- wurtzite GaN in P63mc, Mn on Ga's site next to Sc on Ga's site, charge -1, spin 5/2, about Cs symmetry, nucleus: Ga with 4 N at 1.91 to 1.96 Å, 3.21 Å from the atom with the most spin, mean of 4 alike: DFT-HSE06 (remark: the isotropic part lacks core polarization) Fermi contact term for ⁶⁹Ga 9.78 MHz, Ga-69 dipolar hyperfine constant A_dip (A∥ = A_iso + 2A_dip) 0.60 MHz
- monoclinic Ga2O3, Ga(i)–Mg(Ga) complex, charge +1, spin 1/2, on the Ga site with 6 O at a mean 2.00 Å, about C1 symmetry, nucleus: Ga with 4 O at 1.82 to 2.02 Å and 1 Ga at 2.48 Å, part of the defect, 2.48 Å from the atom with the most spin: PBEsol on HSE06 geometries (remark: this charge is never the stable one; the isotropic part lacks core polarization) Fermi contact term for ⁶⁹Ga 690 MHz, Ga-69 dipolar hyperfine constant A_dip (A∥ = A_iso + 2A_dip) 31.7 MHz